Simulation summary

W₃Gd₂Ba₆O₁₈ [R3̄m, #166] / r²SCAN shifted to the HSE06 gap / zero-frequency electronic refractive index: 2.09 / ε∞: 4.35 / index of refraction at 589 nm: 2.14 / long-wavelength refractive-index anisotropy: 0.044 / refractive-index anisotropy at 589 nm: 0.048 / Abbe number Vd: 28
FeO₅S [C2/c, #15] / r²SCAN+U shifted to the HSE06 gap / zero-frequency electronic refractive index: 2.34 / ε∞: 5.49 / index of refraction at 589 nm: 2.92 / long-wavelength refractive-index anisotropy: 0.918 / refractive-index anisotropy at 589 nm: 1.645 / direct absorption onset at α = 1 μm⁻¹: 1.90 eV
HgTlRbCl₆ [P312, #149] / r²SCAN+rVV10 shifted to the HSE06 gap / zero-frequency electronic refractive index: 1.80 / ε∞: 3.26 / index of refraction at 589 nm: 1.86 / long-wavelength refractive-index anisotropy: 0.015 / refractive-index anisotropy at 589 nm: 0.018 / Abbe number Vd: 21
monoclinic LiV₂P₃O₁₂ / r²SCAN+U shifted to the HSE06 gap / zero-frequency electronic refractive index: 1.92 / ε∞: 3.68 / index of refraction at 589 nm: 2.01 / long-wavelength refractive-index anisotropy: 0.085 / refractive-index anisotropy at 589 nm: 0.099 / direct absorption onset at α = 1 μm⁻¹: 2.74 eV
PbAsO₂Cl [P2₁2₁2₁, #19] / r²SCAN shifted to the HSE06 gap / zero-frequency electronic refractive index: 2.07 / ε∞: 4.29 / index of refraction at 589 nm: 2.14 / long-wavelength refractive-index anisotropy: 0.035 / refractive-index anisotropy at 589 nm: 0.038 / Abbe number Vd: 23
AlGaSb₂ [P4̄m2, #115] / r²SCAN+rVV10 shifted to the HSE06 gap / zero-frequency electronic refractive index: 3.40 / ε∞: 11.5 / index of refraction at 589 nm: 4.21 / long-wavelength refractive-index anisotropy: 0.003 / refractive-index anisotropy at 589 nm: 0.034 / direct absorption onset at α = 1 μm⁻¹: 1.32 eV
Ge₄Te₃Se [P2/c, #13] / r²SCAN+rVV10 shifted to the HSE06 gap / zero-frequency electronic refractive index: 6.56 / ε∞: 43.1 / index of refraction at 589 nm: 4.45 / long-wavelength refractive-index anisotropy: 1.752 / refractive-index anisotropy at 589 nm: 1.579 / direct absorption onset at α = 1 μm⁻¹: 0.72 eV
HfNaKF₆ [P3̄1c, #163] / r²SCAN shifted to the HSE06 gap / zero-frequency electronic refractive index: 1.38 / ε∞: 1.92 / index of refraction at 589 nm: 1.39 / long-wavelength refractive-index anisotropy: 0.012 / refractive-index anisotropy at 589 nm: 0.012 / Abbe number Vd: 92
C₄₀H₂₆K₂O₈ [C2/c, #15] / r²SCAN+rVV10 shifted to the HSE06 gap / zero-frequency electronic refractive index: 1.96 / ε∞: 3.85 / index of refraction at 589 nm: 2.10 / long-wavelength refractive-index anisotropy: 0.650 / refractive-index anisotropy at 589 nm: 0.901 / direct absorption onset at α = 1 μm⁻¹: 3.36 eV
C21H21OP [R3] / r²SCAN+rVV10 shifted to the HSE06 gap / zero-frequency electronic refractive index: 1.76 / ε∞: 3.10 / index of refraction at 589 nm: 1.80 / long-wavelength refractive-index anisotropy: 0.019 / refractive-index anisotropy at 589 nm: 0.019 / Abbe number Vd: 25
ZrCaTlF₇ [Cmcm, #63] / r²SCAN shifted to the HSE06 gap / zero-frequency electronic refractive index: 1.59 / ε∞: 2.52 / index of refraction at 589 nm: 1.61 / long-wavelength refractive-index anisotropy: 0.012 / refractive-index anisotropy at 589 nm: 0.014 / Abbe number Vd: 50
SnSeS [Pmn21] / r²SCAN+rVV10 shifted to the HSE06 gap / zero-frequency electronic refractive index: 2.84 / ε∞: 8.06 / index of refraction at 589 nm: 3.22 / long-wavelength refractive-index anisotropy: 0.092 / refractive-index anisotropy at 589 nm: 0.041 / direct absorption onset at α = 1 μm⁻¹: 1.98 eV
KNa2IrBr6 [R3] / r²SCAN+rVV10 shifted to the HSE06 gap / zero-frequency electronic refractive index: 1.87 / ε∞: 3.50 / index of refraction at 589 nm: 1.93 / long-wavelength refractive-index anisotropy: 0.010 / refractive-index anisotropy at 589 nm: 0.015 / Abbe number Vd: 19
C20H34N4O4S2 [P-1] / r²SCAN+rVV10 shifted to the HSE06 gap / zero-frequency electronic refractive index: 1.68 / ε∞: 2.83 / index of refraction at 589 nm: 1.71 / long-wavelength refractive-index anisotropy: 0.232 / refractive-index anisotropy at 589 nm: 0.262 / Abbe number Vd: 32
MoNaF₆ [C2/m, #12] / r²SCAN+U shifted to the HSE06 gap / zero-frequency electronic refractive index: 1.51 / ε∞: 2.28 / index of refraction at 589 nm: 1.54 / long-wavelength refractive-index anisotropy: 0.016 / refractive-index anisotropy at 589 nm: 0.011 / direct absorption onset at α = 1 μm⁻¹: 2.30 eV
LiPuCl5 [C2/c] / r²SCAN+rVV10 shifted to the HSE06 gap / zero-frequency electronic refractive index: 1.80 / ε∞: 3.23 / index of refraction at 589 nm: 1.86 / long-wavelength refractive-index anisotropy: 0.068 / refractive-index anisotropy at 589 nm: 0.082 / direct absorption onset at α = 1 μm⁻¹: 2.70 eV
ScCdKCl₆ [P3̄1c, #163] / r²SCAN+rVV10 shifted to the HSE06 gap / zero-frequency electronic refractive index: 1.72 / ε∞: 2.95 / index of refraction at 589 nm: 1.75 / long-wavelength refractive-index anisotropy: 0.023 / refractive-index anisotropy at 589 nm: 0.026 / Abbe number Vd: 34
BiAl(PO4)2 [C2/m] / r²SCAN shifted to the HSE06 gap / zero-frequency electronic refractive index: 1.82 / ε∞: 3.31 / index of refraction at 589 nm: 1.85 / long-wavelength refractive-index anisotropy: 0.066 / refractive-index anisotropy at 589 nm: 0.068 / Abbe number Vd: 43
IrRaNaH₆ [F4̄3m, #216] / r²SCAN shifted to the HSE06 gap + spin-orbit coupling / zero-frequency electronic refractive index: 1.88 / ε∞: 3.55 / index of refraction at 589 nm: 1.93 / Abbe number Vd: 30 / direct absorption onset at α = 1 μm⁻¹: 4.82 eV / computed absorption onset energy minus bandgap: 0.58 eV
ReRaH₉ [P6₃/mmc, #194] / r²SCAN shifted to the HSE06 gap / zero-frequency electronic refractive index: 1.89 / ε∞: 3.58 / index of refraction at 589 nm: 1.93 / long-wavelength refractive-index anisotropy: 0.041 / refractive-index anisotropy at 589 nm: 0.046 / Abbe number Vd: 36
NaCsB₂Br₈ [P3̄, #147] / r²SCAN+rVV10 shifted to the HSE06 gap / zero-frequency electronic refractive index: 1.80 / ε∞: 3.25 / index of refraction at 589 nm: 1.83 / long-wavelength refractive-index anisotropy: 0.013 / refractive-index anisotropy at 589 nm: 0.014 / Abbe number Vd: 38
MnSn2Cl6 [P42/mnm] / r²SCAN+U+rVV10 shifted to the HSE06 gap / zero-frequency electronic refractive index: 2.07 / ε∞: 4.29 / index of refraction at 589 nm: 2.17 / long-wavelength refractive-index anisotropy: 0.023 / refractive-index anisotropy at 589 nm: 0.013 / Abbe number Vd: 14
PtY₂SrO₅ [P4/mbm, #127] / r²SCAN shifted to the HSE06 gap / zero-frequency electronic refractive index: 2.14 / ε∞: 4.60 / index of refraction at 589 nm: 2.20 / long-wavelength refractive-index anisotropy: 0.051 / refractive-index anisotropy at 589 nm: 0.059 / Abbe number Vd: 29
PuYBaO₆ [P3̄1c, #163] / r²SCAN shifted to the HSE06 gap / zero-frequency electronic refractive index: 2.03 / ε∞: 4.12 / index of refraction at 589 nm: 2.12 / long-wavelength refractive-index anisotropy: 0.132 / refractive-index anisotropy at 589 nm: 0.152 / Abbe number Vd: 14